With rev-vdW-DF2, we obtain for cyclo[CH(SiI3)CHCHCHCH] on Si-terminated PtSi(011) (axes b < a < c) an adsorption zero-point energy difference, adsorbed minus free state of 0.04 eV, a Bader charge on the adsorbate (net) of -1.08 e, a Δφ on adsorption at 1.58 nm² per adsorbate of -0.22 eV and a maximum harmonic vibrational wavenumber of the adsorbate of 3113 cm⁻¹. Calculations on C2H2 on Si-terminated hexagonal MoSi2(10-11) with rev-vdW-DF2 yield an adsorption zero-point energy difference, adsorbed minus free state of 0.12 eV, a Bader charge on the adsorbate (net) of -1.59 e, a Δφ on adsorption at 1.07 nm² per adsorbate of -0.27 eV and a maximum harmonic vibrational wavenumber of the adsorbate of 3029 cm⁻¹. With rev-vdW-DF2, we obtain for RuF5 adsorbed on Ru/Si-terminated CsCl-type RuSi(110) (remark: some starts fell apart, so it may be short-lived) an adsorption zero-point energy difference, adsorbed minus free state of -0.03 eV, a Bader charge on the adsorbate (net) of -2.70 e, a Δφ on adsorption at 0.97 nm² per adsorbate of 1.22 eV and a maximum harmonic vibrational wavenumber of the adsorbate of 590 cm⁻¹. Calculations on AlHF2 adsorbed on the (100) facet of RuAl with Al as the terminating layer with rev-vdW-DF2 yield an adsorption zero-point energy difference, adsorbed minus free state of 0.03 eV, a Bader charge on the adsorbate (net) of -0.45 e, a Δφ on adsorption at 1.07 nm² per adsorbate of 0.57 eV and a maximum harmonic vibrational wavenumber of the adsorbate of 1839 cm⁻¹. With rev-vdW-DF2, we obtain for surface-bound SiCl3F on IrSi (011) in the b < a < c axis setting, Si-terminated an adsorption zero-point energy difference, adsorbed minus free state of 0.02 eV, a Bader charge on the adsorbate (net) of -0.04 e, a Δφ on adsorption at 1.57 nm² per adsorbate of 0.03 eV and a maximum harmonic vibrational wavenumber of the adsorbate of 896 cm⁻¹. Calculations on AlF2I adsorbed on the (110) facet of Al3Ta with Al as the terminating layer with rev-vdW-DF2 yield an adsorption zero-point energy difference, adsorbed minus free state of 0.01 eV, a Bader charge on the adsorbate (net) of -0.95 e, a Δφ on adsorption at 1.4 nm² per adsorbate of 0.45 eV and a maximum harmonic vibrational wavenumber of the adsorbate of 504 cm⁻¹. With rev-vdW-DF2, we obtain for PF3 adsorbed on the (110) facet of Mo3Si with Si as the terminating layer an adsorption zero-point energy difference, adsorbed minus free state of 0.05 eV, a Bader charge on the adsorbate (net) of -0.21 e, a Δφ on adsorption at 1.35 nm² per adsorbate of 0.23 eV and a maximum harmonic vibrational wavenumber of the adsorbate of 806 cm⁻¹. With rev-vdW-DF2, we obtain for surface-bound SiCl3I on (210)-oriented TiSi (silicon termination, axial lengths b < c < a) an adsorption zero-point energy difference, adsorbed minus free state of 0.01 eV, a Bader charge on the adsorbate (net) of -0.12 e, a Δφ on adsorption at 0.97 nm² per adsorbate of -0.24 eV and a maximum harmonic vibrational wavenumber of the adsorbate of 572 cm⁻¹. With rev-vdW-DF2, we obtain for CH3CHCH2/Rh(111) an adsorption zero-point energy difference, adsorbed minus free state of 0.02 eV, a Bader charge on the adsorbate (net) of -0.01 e, a Δφ on adsorption at 1.01 nm² per adsorbate of -0.70 eV and a maximum harmonic vibrational wavenumber of the adsorbate of 3044 cm⁻¹. With rev-vdW-DF2, we obtain for CO adsorbed on Ni-terminated δ-Ni2Si(100) (axes b < a < c) an adsorption zero-point energy difference, adsorbed minus free state of 0.07 eV, a Bader charge on the adsorbate (net) of -0.18 e, a Δφ on adsorption at 1.05 nm² per adsorbate of 0.18 eV and a maximum harmonic vibrational wavenumber of the adsorbate of 2022 cm⁻¹. With rev-vdW-DF2, we obtain for CH3C(CH3)NH adsorbed on Mo(110) an adsorption zero-point energy difference, adsorbed minus free state of -0.02 eV, a Bader charge on the adsorbate (net) of -0.85 e, a Δφ on adsorption at 1.12 nm² per adsorbate of -0.53 eV and a maximum harmonic vibrational wavenumber of the adsorbate of 3207 cm⁻¹. Calculations on O2 adsorbed on the (10-12) facet of NbSi2 with Si as the terminating layer with rev-vdW-DF2 (remark: some starts fell apart, so it may be short-lived) yield an adsorption zero-point energy difference, adsorbed minus free state of 0.04 eV, a Bader charge on the adsorbate (net) of -1.38 e, a Δφ on adsorption at 1.53 nm² per adsorbate of 0.25 eV and a maximum harmonic vibrational wavenumber of the adsorbate of 623 cm⁻¹.